1. In-Ga-Zn oxide (amorphous, 2:3:1 metal atomic ratio), In atom (neighbours O at 2.09, 2.11, 2.13 and 2.36 Å; nearest metal Ga at 3.09 Å; 1.88 Å from the defect) at an O vacancy (charge +1; the missing O was bonded to 1 In and 2 Ga; nearest metals Ga at 1.8 Å, In at 1.9 Å, Ga at 2.8 Å, Ga at 3.2 Å and Ga at 3.6 Å): HSE06 on r2SCAN geometries (remark: a learned potential made the glass; this form is never the stable one in HSE06) atomic s spin population ρ<sub>s</sub> in the PAW sphere 0.075 electrons, p-electron spin moment of the atom within its PAW sphere 0.060 electrons, d-orbital spin population in the atom's PAW sphere 0.008 electrons
2. low-density a-InGaZnO<sub>4</sub> model with ρ = 5.24 g·cm⁻³, O atom (neighbours In at 2.09 Å (which has 4 O), Zn at 2.13 Å (5 O), In at 2.14 Å (4 O), Zn at 2.15 Å (4 O); 3.6 Å from the defect) at an O vacancy (charge +1; the missing O was bonded to 1 In, 1 Ga and 1 Zn; nearest metals In at 1.8 Å, Zn at 2.1 Å, Ga at 2.8 Å, In at 3.0 Å and Ga at 3.3 Å): r2SCAN (remark: a learned potential made the glass; this form is never the stable one in HSE06) atomic s spin population ρ<sub>s</sub> in the PAW sphere 0.006 electrons, p-electron spin moment of the atom within its PAW sphere 0.052 electrons
3. amorphous In-Ga-Zn oxide (In:Ga:Zn = 1:1:4), O atom (neighbours Zn at 1.88 Å (which has 4 O), In at 2.06 Å (3 O), In at 2.14 Å (5 O); 2.91 Å from the defect) at an O vacancy holding one H (charge 0; as H on metal; the missing O was bonded to 2 In and 2 Zn; nearest metals In at 1.9 Å, In at 2.2 Å, Zn at 2.3 Å, Zn at 2.5 Å and In at 3.5 Å): LAK on r2SCAN geometries (remark: a learned potential made the glass; it may ionize in a larger cell; this form is never the stable one in HSE06) atomic s spin population ρ<sub>s</sub> in the PAW sphere 0.007 electrons, p-electron spin moment of the atom within its PAW sphere 0.065 electrons
4. amorphous GaZnO_x (Ga/Zn = 5/1), H atom (neighbours Ga at 1.68 Å (which has 2 O), Ga at 1.74 Å (4 O); nearest O at 2.52 and 2.67 Å) at an O vacancy holding one H (charge 0; as H on metal; the missing O was bonded to 3 Ga; nearest metals Ga at 1.6 Å, Ga at 1.8 Å, Ga at 2.3 Å, Ga at 3.4 Å and Ga at 3.5 Å): r2SCAN (remark: a learned potential made the glass; this form is never the stable one in HSE06) atomic s spin population ρ<sub>s</sub> in the PAW sphere 0.037 electrons
5. In-Ga-Zn oxide (amorphous, 1:4:1 metal atomic ratio), In atom (neighbours O at 2.07, 2.09, 2.12, 2.19 and 2.20 Å; nearest metal Ga at 3.00 Å; 4.5 Å from the defect) at an O vacancy (charge +1; the missing O was bonded to 3 Ga; nearest metals Ga at 1.7 Å, Ga at 2.1 Å, Ga at 2.4 Å, Ga at 3.4 Å and In at 3.6 Å): LAK on r2SCAN geometries (remark: a learned potential made the glass; this form is never the stable one in HSE06) atomic s spin population ρ<sub>s</sub> in the PAW sphere 0.001 electrons, p-electron spin moment of the atom within its PAW sphere 0.000 electrons, d-orbital spin population in the atom's PAW sphere 0.001 electrons
6. amorphous GaZnO_x (Ga/Zn = 1/1), O atom (neighbours Ga at 1.83 Å (which has 4 O), Ga at 1.87 Å (3 O), Zn at 2.04 Å (4 O); 3.02 Å from the defect) at an O vacancy (charge +1; the missing O was bonded to 3 Ga; nearest metals Ga at 1.9 Å, Ga at 2.3 Å, Zn at 2.8 Å, Ga at 3.0 Å and Zn at 3.4 Å): r2SCAN (remark: a learned potential made the glass; this form is never the stable one in HSE06) atomic s spin population ρ<sub>s</sub> in the PAW sphere 0.009 electrons, p-electron spin moment of the atom within its PAW sphere 0.050 electrons
7. amorphous Ga2O3, Ga atom (neighbours O at 1.81, 1.84, 1.85 and 1.87 Å; nearest metal Ga at 2.76 Å; 4.87 Å from the defect) at an O vacancy (charge +1; the missing O was bonded to 2 Ga; nearest metals Ga at 1.9 Å, Ga at 2.9 Å, Ga at 3.1 Å, Ga at 3.4 Å and Ga at 3.5 Å): HSE06 on r2SCAN geometries (remark: a learned potential made the glass; this form is never the stable one in HSE06) atomic s spin population ρ<sub>s</sub> in the PAW sphere 0.001 electrons, p-electron spin moment of the atom within its PAW sphere 0.001 electrons, d-orbital spin population in the atom's PAW sphere 0.001 electrons
8. amorphous In-Ga-Zn oxide (In:Ga:Zn = 1:3:2), O atom (neighbours Ga at 1.84 Å (which has 4 O), Ga at 2.05 Å (6 O), In at 2.16 Å (5 O); 3.23 Å from the defect) at an O vacancy (charge +1; the missing O was bonded to 1 In and 2 Zn; nearest metals In at 2.0 Å, Zn at 2.0 Å, Zn at 2.5 Å, In at 3.4 Å and In at 3.4 Å): HSE06 on r2SCAN geometries (remark: a learned potential made the glass; this form is never the stable one in HSE06) atomic s spin population ρ<sub>s</sub> in the PAW sphere 0.004 electrons, p-electron spin moment of the atom within its PAW sphere 0.047 electrons
9. amorphous InGaO_x (In/Ga = 1/1), In atom (neighbours O at 2.08, 2.08, 2.09, 2.10 and 2.26 Å; nearest metal Ga at 3.29 Å; 6.06 Å from the defect) at an O vacancy holding one H (charge 0; as H on metal; the missing O was bonded to 2 In and 1 Ga; nearest metals Ga at 1.8 Å, In at 2.3 Å, In at 2.6 Å, In at 3.7 Å and In at 3.7 Å): LAK on r2SCAN geometries (remark: a learned potential made the glass; it may ionize in a larger cell; this form is never the stable one in HSE06) atomic s spin population ρ<sub>s</sub> in the PAW sphere 0.003 electrons, p-electron spin moment of the atom within its PAW sphere 0.001 electrons, d-orbital spin population in the atom's PAW sphere 0.000 electrons
10. amorphous InZnO_x (In/Zn = 1/5), Zn atom (neighbours O at 1.86, 1.94 and 1.98 Å; nearest metal Zn at 2.62 Å; 2.21 Å from the defect) at an O vacancy holding one H (charge 0; as H on metal; the missing O was bonded to 1 In and 2 Zn; nearest metals In at 1.7 Å, Zn at 2.2 Å, Zn at 2.5 Å, Zn at 2.6 Å and Zn at 3.1 Å): LAK on r2SCAN geometries (remark: a learned potential made the glass; this form is never the stable one in HSE06) atomic s spin population ρ<sub>s</sub> in the PAW sphere 0.001 electrons, p-electron spin moment of the atom within its PAW sphere 0.020 electrons, d-orbital spin population in the atom's PAW sphere 0.019 electrons
11. In-Ga-Zn oxide (amorphous, 2:1:3 metal atomic ratio), In atom (neighbours O at 2.07, 2.18, 2.19, 2.19, 2.32 and 2.52 Å; nearest metal Zn at 2.98 Å; 4.1 Å from the defect) at an O vacancy (charge +1; the missing O was bonded to 1 Ga and 2 Zn; nearest metals Ga at 1.7 Å, Zn at 2.0 Å, Zn at 2.1 Å, Zn at 3.0 Å and Ga at 3.5 Å): r2SCAN (remark: a learned potential made the glass; this form is never the stable one in HSE06) atomic s spin population ρ<sub>s</sub> in the PAW sphere 0.002 electrons, p-electron spin moment of the atom within its PAW sphere 0.001 electrons, d-orbital spin population in the atom's PAW sphere 0.000 electrons
12. amorphous In-Ga-Zn oxide (In:Ga:Zn = 2:1:1), In atom (neighbours O at 2.13, 2.14, 2.15, 2.18, 2.25 and 2.33 Å; nearest metal In at 3.22 Å; 5.32 Å from the defect) at an O vacancy (charge +1; the missing O was bonded to 1 Ga and 2 Zn; nearest metals Ga at 1.8 Å, Zn at 2.0 Å, Zn at 2.8 Å, Zn at 3.0 Å and Zn at 3.3 Å): r2SCAN (remark: a learned potential made the glass; this form is never the stable one in HSE06) atomic s spin population ρ<sub>s</sub> in the PAW sphere 0.003 electrons, p-electron spin moment of the atom within its PAW sphere 0.003 electrons, d-orbital spin population in the atom's PAW sphere 0.002 electrons
13. In-Ga-Zn oxide (amorphous, 1:1:2 metal atomic ratio), In atom (neighbours O at 2.12, 2.15, 2.17, 2.22, 2.39 and 2.54 Å; nearest metal Zn at 2.87 Å; 4.62 Å from the defect) at an O vacancy (charge +1; the missing O was bonded to 1 In and 2 Zn; nearest metals Zn at 2.0 Å, Zn at 2.3 Å, In at 2.3 Å, Ga at 3.3 Å and Ga at 3.5 Å): r2SCAN (remark: a learned potential made the glass; it may ionize in a larger cell; this form is never the stable one in HSE06) atomic s spin population ρ<sub>s</sub> in the PAW sphere 0.007 electrons, p-electron spin moment of the atom within its PAW sphere 0.001 electrons, d-orbital spin population in the atom's PAW sphere 0.001 electrons
14. In-Ga-Zn oxide (amorphous, 1:3:6 metal atomic ratio), O atom (neighbours Ga at 1.85 Å (which has 4 O), Ga at 1.86 Å (3 O), Zn at 1.89 Å (4 O); 3.05 Å from the defect) at an O vacancy holding one H (charge 0; as H on metal; the missing O was bonded to 2 Ga and 2 Zn; nearest metals Zn at 1.8 Å, Zn at 2.2 Å, Ga at 2.7 Å, Ga at 3.1 Å and Ga at 3.4 Å): LAK on r2SCAN geometries (remark: a learned potential made the glass; this form is never the stable one in HSE06) atomic s spin population ρ<sub>s</sub> in the PAW sphere 0.009 electrons, p-electron spin moment of the atom within its PAW sphere 0.062 electrons
15. amorphous InGaO_x (In/Ga = 1/5), Ga atom (neighbours O at 1.83, 1.84, 1.85 and 1.87 Å; H at 2.13 Å; nearest metal Ga at 2.78 Å; 2.13 Å from the defect) at interstitial H (charge 0; as H on metal; nearest metals Ga at 2.1 Å, Ga at 2.2 Å, Ga at 2.9 Å, Ga at 2.9 Å and In at 3.1 Å): LAK on r2SCAN geometries (remark: a learned potential made the glass; the structure isn't a minimum in HSE06; this form is never the stable one in HSE06) atomic s spin population ρ<sub>s</sub> in the PAW sphere -0.006 electrons, p-electron spin moment of the atom within its PAW sphere -0.007 electrons, d-orbital spin population in the atom's PAW sphere 0.006 electrons
16. amorphous GaZnO_x (Ga/Zn = 2/1), O atom (neighbours Ga at 1.87 Å (which has 5 O), Ga at 1.92 Å (5 O), Zn at 1.93 Å (3 O); 1.81 Å from the defect) at an O vacancy holding one H (charge 0; as H on metal; the missing O was bonded to 2 Ga and 1 Zn; nearest metals Ga at 1.9 Å, Ga at 2.0 Å, Zn at 2.1 Å, Ga at 2.6 Å and Zn at 3.1 Å): r2SCAN (remark: a learned potential made the glass; this form is never the stable one in HSE06) atomic s spin population ρ<sub>s</sub> in the PAW sphere 0.009 electrons, p-electron spin moment of the atom within its PAW sphere 0.090 electrons